{"formula": "N-on-O substitutional defect near the amorphous Al2O3/amorphous InGaZn4O7 heterointerface", "case": "at a depth of 0.3 Å in amorphous Al2O3 from interface 1, with 1 Al, 1 Ga and 2 Zn nearest neighbors", "xc": "HISS", "remark": "one site in one model; a metastable level in HSE06; includes a wider rearrangement of the stack; not converged with the cell's size; the same calculation in HSE06 missed its lab check", "defect level (+4/+3) above EV of a-InGaZn4O7 [eV]": 1.96, "defect level (+3/+2) above EV of a-InGaZn4O7 [eV]": 1.15, "defect level (+1/0) above EV of a-InGaZn4O7 [eV]": 1.56}
{"formula": "N-on-O substitutional defect near the amorphous HfO2/amorphous InGaZn4O7 heterointerface", "case": "mixed Ga/Zn coordination (1 Ga, 3 Zn), 2.9 Å inside a-InGaZn4O7 from interface 2", "xc": "HSE", "remark": "one site in one model; a metastable level; the glass itself may hold the carrier; this method missed its lab check", "defect level (0/-1) above EV of a-InGaZn4O7 [eV]": 1.76, "CTL (0/-1) depth below the a-InGaZn4O7 CBM [eV]": 0.71, "defect level (0/-1) above EV of a-HfO2 [eV]": 1.79, "CTL (0/-1) depth below the a-HfO2 CBM [eV]": 3.76}